| formula | symmetry | case | method | computed band gap by G0W0 to which the spectrum is moved [eV] |
|---|---|---|---|---|
| AgInP2Se6 | P-31c | gap: G0W0, wavelength: 475, thickness: 500 | G0W0@r²SCAN | 1.56 |